Relaxed structures from a DFT study of CH on Se's site in free-standing monolayer 1T-ZrSe2

They can include metastable forms and reference structures, such as a clean host or a free molecule. Learned potentials proposed many of the starting structures, and made any amorphous part.

A slab (CHSe71Zr36, charge +1, net moment 2 μB), relaxed in HSE06:
109
Lattice="22.7534 0 0 -11.3767 19.705 0 0 0 19" pbc="T T F"
Se 1.935 1.074 7.698
Se 20.818 1.074 7.699
Se 0.001 4.425 7.7
Se 3.769 4.366 7.749
Se 18.984 4.366 7.747
Se 11.376 17.54 7.746
Se 5.695 1.087 7.765
Se 9.482 1.087 7.785
Se 13.272 1.087 7.786
Se 17.058 1.086 7.766
Se 7.583 4.375 7.764
Se 11.377 4.371 7.773
Se 15.17 4.374 7.762
Se -1.891 7.673 7.766
Se 1.892 7.674 7.768
Se 5.684 7.665 7.765
Se 9.479 7.663 7.763
Se 13.274 7.662 7.762
Se 17.07 7.664 7.762
Se 11.376 10.948 7.762
Se -3.786 10.952 7.784
Se 0.001 10.952 7.796
Se 3.787 10.952 7.788
Se 7.577 10.951 7.776
Se 15.176 10.95 7.772
Se -5.681 14.234 7.783
Se -1.893 14.233 7.801
Se 1.894 14.233 7.803
Se 5.681 14.234 7.787
Se 9.476 14.233 7.763
Se 13.276 14.234 7.761
Se -7.573 17.515 7.764
Se -3.787 17.513 7.794
Se 0.001 17.513 7.802
Se 3.788 17.513 7.796
Se 7.573 17.515 7.766
Zr 3.767 0.014 9.322
Zr 18.986 0.014 9.324
Zr 5.634 3.287 9.301
Zr 9.467 3.284 9.338
Zr 13.287 3.283 9.338
Zr 17.119 3.288 9.3
Zr 0 6.54 9.324
Zr 3.769 6.52 9.302
Zr 18.985 6.52 9.3
Zr 7.571 6.56 9.319
Zr 11.377 6.564 9.323
Zr 15.183 6.561 9.316
Zr -5.681 9.841 9.337
Zr 5.681 9.841 9.342
Zr 9.477 9.854 9.325
Zr 13.276 9.855 9.323
Zr -7.591 13.15 9.337
Zr 7.592 13.15 9.34
Zr 11.376 13.153 9.316
Zr 9.512 16.467 9.299
Zr 13.242 16.466 9.298
Zr 7.572 0.009 9.355
Zr 11.377 0.005 9.36
Zr 15.182 0.009 9.357
Zr 0 0.186 9.363
Zr -1.737 3.193 9.365
Zr 1.738 3.193 9.365
Zr -1.898 9.837 9.356
Zr 1.898 9.837 9.359
Zr -3.797 13.134 9.358
Zr 0 13.131 9.367
Zr 3.797 13.134 9.362
Zr -5.703 16.427 9.354
Zr -1.901 16.424 9.366
Zr 1.901 16.424 9.368
Zr 5.703 16.427 9.358
C 0 2.189 10.195
Se 3.763 2.189 10.887
Se 7.567 2.204 10.892
Se 11.377 2.201 10.906
Se 15.186 2.205 10.892
Se 18.99 2.19 10.887
Se -1.882 5.448 10.887
Se 1.882 5.448 10.888
Se 5.676 5.466 10.883
Se 9.476 5.48 10.892
Se 13.278 5.48 10.891
Se 17.078 5.466 10.882
Se -3.797 8.735 10.892
Se -0.001 8.744 10.905
Se 3.797 8.735 10.895
Se 7.589 8.75 10.893
Se 15.166 8.75 10.89
Se 11.377 8.758 10.888
Se -5.698 12.036 10.904
Se -1.902 12.035 10.921
Se 1.901 12.036 10.924
Se 5.698 12.037 10.908
Se 9.49 12.043 10.892
Se 13.265 12.043 10.89
Se -7.606 15.333 10.89
Se -3.801 15.325 10.92
Se 0 15.326 10.928
Se 3.8 15.326 10.923
Se 7.607 15.334 10.893
Se 11.377 15.341 10.881
Se -9.495 18.635 10.885
Se -5.7 18.617 10.903
Se -1.9 18.618 10.921
Se 1.899 18.618 10.923
Se 5.7 18.618 10.905
Se 9.496 18.635 10.886
H 0.004 2.209 11.302

A slab (CHSe71Zr36, net moment 1 μB), relaxed in HSE06:
109
Lattice="22.7534 0 0 -11.3767 19.705 0 0 0 19" pbc="T T F"
Se 20.741 0.918 7.792
Se 0.096 4.568 7.793
Se 17.018 1.068 7.925
Se 19.07 4.316 7.88
Se 3.887 4.464 7.943
Se -1.896 7.717 7.924
Se 11.35 17.39 7.943
Se 9.441 1.113 8.018
Se 13.248 1.095 7.994
Se 7.584 4.391 8.044
Se 11.387 4.375 8.02
Se 15.203 4.358 7.97
Se 17.099 7.644 7.97
Se 1.961 7.739 7.965
Se 5.745 7.696 7.992
Se 9.503 7.661 8.032
Se 13.293 7.651 8.002
Se 7.61 10.932 8.019
Se 11.39 10.928 8.033
Se 15.177 10.94 8.02
Se -3.805 10.968 7.994
Se -0.01 10.982 7.987
Se 3.814 10.968 7.999
Se 1.877 14.242 7.99
Se 5.681 14.202 7.999
Se 9.48 14.166 7.993
Se 13.262 14.225 8.045
Se -5.724 14.256 8.018
Se -1.925 14.253 8.006
Se 7.551 17.421 7.965
Se -3.841 17.544 8.028
Se -0.033 17.53 8.006
Se 3.757 17.507 7.988
Se 5.579 1.104 8.085
Se -7.647 17.606 8.085
Se 1.621 1.254 8.259
Zr -1.627 3.129 9.287
Zr 17.16 3.264 9.472
Zr 1.981 3.624 9.481
Zr -3.727 6.496 9.472
Zr 15.22 6.539 9.532
Zr -0.007 6.653 9.455
Zr 3.868 6.711 9.548
Zr 1.892 9.907 9.536
Zr 9.395 16.284 9.549
Zr 5.639 16.398 9.537
Zr 11.125 19.462 9.48
Zr 7.508 19.668 9.455
Zr 7.58 0.03 9.578
Zr 11.373 0.01 9.573
Zr 5.7 3.326 9.628
Zr 9.496 3.306 9.594
Zr 13.309 3.281 9.565
Zr 7.62 6.587 9.611
Zr 11.413 6.562 9.583
Zr -5.668 9.823 9.565
Zr 9.504 9.839 9.608
Zr 13.296 9.825 9.583
Zr -1.904 9.871 9.552
Zr 5.709 9.897 9.586
Zr -3.802 13.135 9.573
Zr 3.772 13.149 9.563
Zr 7.556 13.096 9.586
Zr 11.378 13.096 9.611
Zr 15.158 13.112 9.594
Zr -0.016 13.16 9.56
Zr -5.717 16.41 9.578
Zr -1.925 16.437 9.567
Zr 1.868 16.423 9.561
Zr 13.243 16.389 9.628
Zr 3.772 19.702 9.553
C 0.403 1.956 9.728
Zr -7.571 19.697 9.751
H 0.862 1.69 10.704
Se 19.162 2.187 10.947
Se -1.794 5.301 10.946
Se 11.4 2.198 11.133
Se 15.247 2.2 11.079
Se 3.7 2.312 11.13
Se 17.15 5.425 11.061
Se 13.326 5.462 11.122
Se 1.875 5.589 11.128
Se -3.762 8.685 11.079
Se 15.206 8.717 11.122
Se -0.005 8.775 11.089
Se 3.777 8.808 11.139
Se -5.684 12.017 11.133
Se -1.914 12.053 11.131
Se 1.873 12.064 11.128
Se -3.826 15.346 11.136
Se -0.032 15.345 11.128
Se 3.761 15.335 11.128
Se 7.533 15.314 11.14
Se -9.632 18.628 11.13
Se -1.931 18.63 11.136
Se 1.877 18.62 11.132
Se 5.671 18.606 11.09
Se 9.37 18.571 11.128
Se 7.579 2.209 11.157
Se 5.682 5.529 11.153
Se 9.505 5.48 11.166
Se 11.404 8.742 11.156
Se 7.587 8.776 11.162
Se 9.466 12.03 11.162
Se 13.28 12.017 11.166
Se 5.664 12.056 11.169
Se -7.604 15.321 11.157
Se 11.326 15.304 11.153
Se -5.711 18.623 11.208

A slab (CHSe71Zr36, net moment 1 μB), relaxed in HSE06:
109
Lattice="22.7534 0 0 -11.3767 19.705 0 0 0 19" pbc="T T F"
Se 1.944 1.067 7.704
Se 20.818 1.07 7.701
Se 0.002 4.425 7.7
Se 5.701 1.081 7.779
Se 9.485 1.085 7.805
Se 13.273 1.086 7.806
Se 17.057 1.084 7.779
Se 3.772 4.367 7.752
Se 7.588 4.375 7.777
Se 11.377 4.371 7.793
Se 15.166 4.376 7.778
Se 18.974 4.371 7.75
Se -1.891 7.676 7.778
Se 1.893 7.675 7.778
Se 5.687 7.667 7.779
Se 9.481 7.663 7.781
Se 13.273 7.663 7.782
Se 17.066 7.667 7.779
Se 11.377 10.947 7.782
Se -3.785 10.952 7.806
Se 0.001 10.952 7.814
Se 3.789 10.952 7.805
Se 7.578 10.951 7.795
Se 15.176 10.951 7.794
Se -5.678 14.232 7.806
Se -1.892 14.231 7.822
Se 1.897 14.231 7.822
Se 5.683 14.232 7.806
Se 9.477 14.23 7.781
Se 13.278 14.23 7.779
Se -7.567 17.511 7.78
Se -3.785 17.511 7.816
Se 0.002 17.512 7.822
Se 3.789 17.512 7.814
Se 7.573 17.512 7.78
Se 11.377 17.538 7.754
Zr 3.769 0.013 9.333
Zr 18.988 0.017 9.329
Zr 5.637 3.286 9.303
Zr 17.125 3.289 9.308
Zr -0.001 6.538 9.329
Zr 3.769 6.516 9.307
Zr 18.988 6.515 9.308
Zr 7.572 6.558 9.332
Zr 11.379 6.562 9.342
Zr 15.184 6.56 9.333
Zr 9.479 9.853 9.342
Zr 13.279 9.854 9.342
Zr 11.379 13.152 9.334
Zr 9.515 16.468 9.309
Zr 13.246 16.463 9.305
Zr 7.574 0.007 9.375
Zr 11.379 0.003 9.379
Zr 15.184 0.009 9.374
Zr 0.006 0.181 9.366
Zr -1.726 3.186 9.361
Zr 1.744 3.19 9.363
Zr 9.471 3.281 9.356
Zr 13.292 3.282 9.357
Zr -5.677 9.837 9.357
Zr -1.896 9.835 9.374
Zr 1.9 9.834 9.372
Zr 5.682 9.839 9.357
Zr -7.586 13.147 9.357
Zr -3.794 13.133 9.38
Zr 0.003 13.129 9.384
Zr 3.799 13.133 9.38
Zr 7.594 13.149 9.358
Zr -5.7 16.426 9.375
Zr -1.898 16.422 9.385
Zr 1.905 16.422 9.384
Zr 5.706 16.427 9.373
C 0.002 2.188 10.194
Se 3.764 2.19 10.891
Se 7.566 2.205 10.904
Se 11.379 2.199 10.923
Se 15.193 2.205 10.905
Se 18.999 2.191 10.889
Se -1.878 5.442 10.888
Se 1.883 5.439 10.891
Se 5.676 5.461 10.889
Se 9.478 5.478 10.906
Se 13.282 5.479 10.907
Se 17.084 5.463 10.892
Se -3.793 8.73 10.905
Se 0.004 8.736 10.916
Se 3.798 8.727 10.905
Se 7.591 8.746 10.908
Se 15.169 8.747 10.908
Se 11.38 8.756 10.905
Se -5.695 12.035 10.924
Se -1.895 12.032 10.939
Se 1.904 12.031 10.938
Se 5.702 12.034 10.924
Se 9.494 12.042 10.909
Se 13.268 12.042 10.908
Se -7.607 15.334 10.905
Se -3.795 15.323 10.94
Se 0.005 15.323 10.944
Se 3.805 15.325 10.939
Se 7.614 15.336 10.906
Se 11.382 15.343 10.891
Se -9.494 18.635 10.892
Se -5.698 18.616 10.919
Se -1.895 18.615 10.939
Se 1.905 18.615 10.939
Se 5.71 18.618 10.917
Se 9.504 18.639 10.893
H 0.002 2.189 11.3

A slab (CHSe71Zr36, charge +1), relaxed in rev-vdW-DF2:
109
Lattice="22.6628 0 0 -11.3314 19.6266 0 0 0 19" pbc="T T F"
Se 20.659 0.911 7.761
Se 0.097 4.55 7.759
Se 16.942 1.072 7.897
Se 18.989 4.301 7.85
Se 3.885 4.441 7.923
Se -1.901 7.689 7.896
Se 1.958 7.702 7.932
Se -0.015 10.933 7.948
Se 11.316 17.313 7.926
Se 3.744 17.444 7.949
Se 7.53 17.35 7.935
Se 9.396 1.117 8.007
Se 13.188 1.099 7.972
Se 7.555 4.38 8.044
Se 11.338 4.363 8.014
Se 15.134 4.351 7.955
Se 9.464 7.631 8.041
Se 13.232 7.626 8.009
Se 17.019 7.616 7.955
Se 5.731 7.665 7.993
Se -3.8 10.927 7.972
Se 3.809 10.922 7.974
Se 7.584 10.887 8.011
Se 11.344 10.887 8.041
Se 15.11 10.897 8.014
Se 5.666 14.139 7.975
Se 9.447 14.103 7.995
Se -5.713 14.202 8.007
Se -1.927 14.195 7.973
Se 1.865 14.189 7.957
Se 13.204 14.166 8.045
Se -3.83 17.476 8.003
Se -0.036 17.469 7.974
Se 5.549 1.1 8.079
Se -7.621 17.542 8.08
Se 1.636 1.235 8.259
Zr -1.627 3.12 9.288
Zr -0.004 6.614 9.428
Zr 7.491 19.596 9.43
Zr 15.096 0.004 9.545
Zr 17.09 3.251 9.467
Zr 1.982 3.608 9.479
Zr -3.712 6.472 9.466
Zr 15.17 6.507 9.547
Zr 3.848 6.682 9.544
Zr -1.899 9.824 9.544
Zr 1.871 9.871 9.516
Zr -0.023 13.113 9.539
Zr 3.753 13.099 9.541
Zr 9.357 16.226 9.547
Zr 5.607 16.342 9.518
Zr 1.852 16.362 9.54
Zr 11.088 19.377 9.484
Zr 7.552 0.03 9.582
Zr 11.334 0.009 9.569
Zr 9.459 3.285 9.61
Zr 13.252 3.268 9.574
Zr 7.6 6.548 9.64
Zr 11.376 6.533 9.608
Zr -5.647 9.786 9.573
Zr 9.472 9.796 9.635
Zr 13.25 9.78 9.608
Zr 5.689 9.85 9.595
Zr 7.534 13.047 9.596
Zr 11.349 13.042 9.641
Zr -3.784 13.078 9.568
Zr 15.105 13.063 9.611
Zr -5.694 16.343 9.582
Zr -1.926 16.377 9.558
C 0.384 1.959 9.736
Zr 5.676 3.308 9.652
Zr 13.193 16.326 9.654
Zr -7.531 19.613 9.775
H 0.84 1.698 10.727
Se 19.084 2.179 10.961
Se -1.787 5.282 10.959
Se 15.194 2.186 11.099
Se 17.085 5.401 11.082
Se 1.856 5.574 11.139
Se -3.738 8.646 11.098
Se -0.002 8.738 11.09
Se -1.902 12.007 11.135
Se 1.865 12.016 11.126
Se -0.023 15.278 11.131
Se 3.746 15.274 11.127
Se 1.87 18.541 11.136
Se 5.651 18.53 11.091
Se 9.32 18.503 11.142
Se 7.554 2.19 11.192
Se 11.36 2.182 11.162
Se 3.684 2.312 11.163
Se 13.276 5.436 11.159
Se 5.649 5.51 11.184
Se 9.468 5.452 11.205
Se 7.55 8.745 11.199
Se 11.362 8.705 11.203
Se 15.151 8.682 11.159
Se 3.758 8.769 11.154
Se -5.653 11.969 11.162
Se 5.631 12.014 11.173
Se 9.422 11.986 11.199
Se 13.232 11.971 11.205
Se 11.273 15.25 11.186
Se -7.562 15.26 11.193
Se -3.801 15.286 11.152
Se 7.504 15.258 11.156
Se -5.678 18.543 11.241
Se -1.919 18.547 11.152
Se -9.602 18.551 11.165

A slab (CHSe71Zr36, net moment 1 μB), relaxed in rev-vdW-DF2:
109
Lattice="22.6628 0 0 -11.3314 19.6266 0 0 0 19" pbc="T T F"
Se 1.927 1.068 7.674
Se 5.674 1.077 7.744
Se 16.989 1.077 7.743
Se 20.737 1.068 7.672
Se 3.75 4.346 7.716
Se 18.909 4.348 7.713
Se 0.001 4.405 7.673
Se 7.554 4.357 7.738
Se 11.33 4.352 7.748
Se 15.107 4.357 7.736
Se -1.881 7.646 7.743
Se 1.882 7.646 7.744
Se 5.662 7.635 7.738
Se 9.44 7.632 7.737
Se 13.221 7.631 7.736
Se 17 7.635 7.735
Se 7.545 10.908 7.75
Se 11.331 10.906 7.736
Se 15.116 10.908 7.747
Se 9.438 14.176 7.737
Se 13.224 14.177 7.736
Se -7.539 17.446 7.743
Se 7.539 17.445 7.743
Se 11.331 17.475 7.715
Se 9.443 1.079 7.766
Se 13.219 1.079 7.765
Se -3.767 10.91 7.765
Se 0.001 10.909 7.778
Se 3.768 10.91 7.767
Se -5.656 14.18 7.765
Se -1.886 14.176 7.783
Se 1.887 14.176 7.784
Se 5.655 14.18 7.767
Se -3.773 17.444 7.778
Se 0 17.443 7.783
Se 3.773 17.443 7.778
Zr 3.749 0.015 9.316
Zr 18.912 0.017 9.315
Zr 5.612 3.274 9.288
Zr 9.43 3.269 9.334
Zr 13.235 3.269 9.333
Zr 17.052 3.275 9.286
Zr -0.001 6.512 9.315
Zr 3.753 6.493 9.289
Zr 7.539 6.534 9.313
Zr 11.331 6.538 9.316
Zr 15.123 6.534 9.31
Zr 18.91 6.493 9.286
Zr -5.657 9.801 9.332
Zr 5.658 9.803 9.335
Zr 9.439 9.815 9.316
Zr 13.224 9.816 9.315
Zr -7.559 13.096 9.333
Zr 7.561 13.098 9.334
Zr 11.331 13.101 9.312
Zr 9.473 16.403 9.288
Zr 13.19 16.399 9.286
Zr 7.541 0.009 9.36
Zr 11.331 0.006 9.36
Zr 15.121 0.009 9.359
Zr 0.001 0.177 9.362
Zr -1.734 3.183 9.358
Zr 1.737 3.184 9.364
Zr -1.89 9.798 9.359
Zr 1.89 9.798 9.361
Zr -3.782 13.082 9.36
Zr 0 13.078 9.367
Zr 3.782 13.082 9.362
Zr -5.68 16.362 9.36
Zr -1.894 16.359 9.367
Zr 1.894 16.359 9.367
Zr 5.68 16.362 9.36
C -0.001 2.181 10.213
Se 3.748 2.186 10.901
Se 7.535 2.201 10.907
Se 11.332 2.195 10.922
Se 15.128 2.202 10.906
Se 18.916 2.186 10.898
Se -1.879 5.424 10.898
Se 1.878 5.424 10.901
Se 5.65 5.443 10.893
Se 17.013 5.443 10.891
Se 9.438 5.459 10.905
Se 13.225 5.46 10.904
Se -3.786 8.696 10.905
Se 0 8.704 10.924
Se 3.785 8.695 10.908
Se 7.559 8.715 10.905
Se 11.332 8.723 10.899
Se 15.105 8.714 10.903
Se -5.678 11.987 10.921
Se -1.893 11.987 10.942
Se 1.893 11.987 10.944
Se 5.678 11.987 10.924
Se 9.453 11.995 10.905
Se 13.211 11.994 10.903
Se -7.582 15.271 10.906
Se -3.785 15.264 10.942
Se 0 15.265 10.947
Se 3.786 15.265 10.943
Se 7.582 15.272 10.907
Se 11.332 15.283 10.892
Se -5.682 18.545 10.924
Se -1.892 18.544 10.943
Se 1.893 18.544 10.943
Se 5.683 18.547 10.923
Se -9.462 18.558 10.899
Se 9.462 18.56 10.899
H 0.002 2.181 11.328

A slab (CHSe71Zr36, charge -1), relaxed in rev-vdW-DF2:
109
Lattice="22.6628 0 0 -11.3314 19.6266 0 0 0 19" pbc="T T F"
Se 1.93 1.066 7.675
Se 20.732 1.067 7.677
Se 0 4.411 7.677
Se 3.756 4.351 7.72
Se 18.907 4.35 7.722
Se 11.331 17.467 7.72
Se 5.677 1.076 7.756
Se 9.445 1.079 7.787
Se 13.218 1.079 7.788
Se 16.985 1.075 7.759
Se 7.559 4.36 7.754
Se 11.332 4.354 7.771
Se 15.105 4.359 7.756
Se 5.665 7.639 7.757
Se 9.442 7.633 7.761
Se 13.221 7.632 7.76
Se 16.997 7.638 7.756
Se -1.882 7.651 7.76
Se 1.881 7.652 7.76
Se -3.768 10.911 7.79
Se 0 10.91 7.803
Se 3.768 10.912 7.792
Se 7.547 10.908 7.774
Se 11.331 10.905 7.761
Se 15.116 10.908 7.772
Se -5.654 14.178 7.789
Se -1.886 14.175 7.809
Se 1.887 14.175 7.811
Se 5.654 14.179 7.792
Se 9.438 14.172 7.758
Se 13.224 14.172 7.756
Se -7.535 17.443 7.757
Se -3.771 17.442 7.799
Se 0.001 17.443 7.808
Se 3.772 17.442 7.802
Se 7.535 17.442 7.76
Zr 3.748 0.015 9.322
Zr 18.913 0.017 9.325
Zr 5.609 3.274 9.294
Zr 17.051 3.276 9.296
Zr 0.001 6.511 9.326
Zr 3.755 6.494 9.297
Zr 7.541 6.534 9.333
Zr 11.332 6.538 9.339
Zr 15.123 6.534 9.334
Zr 18.91 6.493 9.297
Zr 9.439 9.815 9.341
Zr 13.224 9.816 9.34
Zr 11.331 13.101 9.334
Zr 9.474 16.404 9.298
Zr 13.187 16.402 9.296
Zr 7.541 0.009 9.378
Zr 11.331 0.006 9.384
Zr 15.122 0.01 9.381
Zr 0 0.18 9.359
Zr -1.735 3.184 9.362
Zr 1.734 3.184 9.36
Zr 9.427 3.269 9.352
Zr 13.233 3.269 9.354
Zr -5.657 9.803 9.356
Zr -1.891 9.798 9.383
Zr 1.89 9.798 9.383
Zr 5.657 9.803 9.357
Zr -7.56 13.099 9.355
Zr -3.782 13.082 9.385
Zr 0 13.078 9.392
Zr 3.782 13.082 9.388
Zr 7.56 13.099 9.357
Zr -5.681 16.363 9.379
Zr -1.894 16.359 9.39
Zr 1.894 16.359 9.391
Zr 5.68 16.362 9.383
C 0 2.182 10.21
Se 3.743 2.188 10.904
Se 7.53 2.203 10.92
Se 11.331 2.196 10.942
Se 15.133 2.204 10.922
Se 18.92 2.188 10.906
Se -1.877 5.418 10.907
Se 1.877 5.417 10.906
Se 5.646 5.44 10.904
Se 17.017 5.44 10.905
Se 9.437 5.458 10.924
Se 13.226 5.459 10.925
Se -3.785 8.69 10.923
Se 0 8.698 10.941
Se 3.784 8.69 10.924
Se 7.558 8.713 10.926
Se 11.332 8.722 10.921
Se 15.106 8.714 10.925
Se -5.679 11.987 10.944
Se 5.679 11.986 10.946
Se 9.453 11.996 10.927
Se 13.211 11.995 10.926
Se -7.586 15.275 10.922
Se 7.586 15.275 10.924
Se 11.332 15.289 10.905
Se -5.687 18.549 10.937
Se 5.686 18.549 10.94
Se -9.466 18.564 10.904
Se 9.466 18.564 10.906
Se -1.894 11.986 10.966
Se 1.892 11.986 10.967
Se -3.787 15.266 10.964
Se -0.001 15.266 10.969
Se 3.786 15.266 10.967
Se -1.895 18.545 10.963
Se 1.893 18.545 10.964
H 0.002 2.183 11.325
